* PbGeO4 (space group Pmn21): HSE06 hybrid DFT calculated band gap Eg 1.29 eV
* hexagonal La2O3 (space group P-3m1): GGA-PBE a 3.940 Å, unit-cell edge length c 6.188 Å, ρ 6.502 g/cm3, mean distance to the closest neighbouring atom 2.444 Å, smallest interatomic separation 2.370 Å [expt.: a = 3.938, c = 6.136 Å (hexagonal, precipitate in Ti alloy), density = 6.58 g/cm³]
* gallium arsenide, neutral Ga_As, 32-atom cell, As-rich: GGA-PBEsol E_form 2.71 eV
* MgAg2Cd intermetallic (space group Fm-3m), (110) surface plane, 9.3 Å film: r2SCAN meta-GGA WF 4.26 eV
* In6As2PSb3 (space group P31m): PET-OMAD-S (machine-learned potential) speed of sound (longitudinal, polycrystalline) 3.650 km s⁻¹, polycrystalline shear wave velocity 1.911 km s⁻¹, elastic Debye temperature θD 203.0 K
* MoSTe (space group P-3m1), As substituting for S, under -0.8% of biaxial strain in the (0001) plane (on the ordered crystal's own axes), 1 in 8: PBE+D3(BJ) ΔE_sub 1.58 eV
* gold tungsten sulfide Au2WS4 (space group P-42m): PBE+D3(BJ) direction-averaged hole mass mh (harmonic mean) 0.690 m₀, polycrystalline shear modulus in the Voigt-Reuss-Hill approximation 17.18 GPa, Hill Young's modulus EH 43.26 GPa, elastic modulus C11 111.7 GPa, elastic modulus C12 15.08 GPa
* TiPdSi2 (space group Pmn21), (100) surface, 9.8 Å film: GGA-PBEsol electronic DOS in a window of about ±0.2 eV centered on the Fermi energy 0.462 states/eV per atom